Simulation summary

Formula  System  Theory  Remark  Result
gas-phase oxidative-addition pathway from Ru(CO)₄ + H₂S to RuH(SH)(CO)₄  -  ωB97M-V//ωB97X-D3(BJ)  this method missed its lab check on transition metals' reaction enthalpies  ΔH_r(T = 298 K) -129.6 kJ mol⁻¹; ΔG_rxn (100 °C, 1 bar) -71.2 kJ mol⁻¹; ΔG_rxn (200 °C, 1 bar) -55.5 kJ mol⁻¹; ΔG_rxn (300 °C, 1 bar) -40.1 kJ mol⁻¹; ΔG_rxn (400 °C, 1 bar) -24.9 kJ mol⁻¹
amorphous In₂O₃ (a-In₂O₃)  In atom (bonded to 6 O at 2.09 to 2.54 Å) (the lower in coupling of 2 such), defect-free, quenched sample 5  r2SCAN  such values missed their lab check, which had only other elements; a learned potential made the glass  quadrupole coupling constant C_Q of ¹¹⁵In 165 MHz; quadrupolar asymmetry 0.70